Calculations on a Ga atom (bonded to 4 O; 3.92 Å from the defect) at an O vacancy holding one H (charge +1; as H on metal; the missing O was bonded to 2 Ga and 1 Zn; nearest metals Ga at 1.7 Å, Zn at 1.8 Å, Ga at 2.1 Å, Zn at 3.6 Å and In at 3.6 Å) in amorphous InGaZnO4 (cooled at 3 K/ps) with LAK on r²SCAN geometries (remark: such values missed their lab check; a learned potential made the glass; includes a lasting rearrangement of the glass; the sign means little, as η is near 1) yield a C_Q(⁷¹Ga) of -24.5 MHz.